| Formula | Space group | System | Functional | Result |
|---|---|---|---|---|
| orthorhombic barium metaniobate | C222_1 | at a temperature of 300 K | r²SCAN | lattice thermal conductivity 2.0 W/(m K); isotopically pure lattice thermal conductivity 2.0 W/(m K); lattice thermal conductivity in 100 nm grains 1.7 W/(m K); lattice thermal diffusivity 0.84 mm²/s; isochoric heat capacity 2.34 MJ/(m³ K); heat capacity weighted anharmonic linewidth percent of frequency 3.7 |
| trigonal SrIr2P2 | P3_221 | at a temperature of 300 K | r²SCAN | lattice thermal conductivity (a) 5.4 W/(m K); lattice thermal conductivity (b) 5.4 W/(m K); lattice thermal conductivity (c) 9.4 W/(m K) |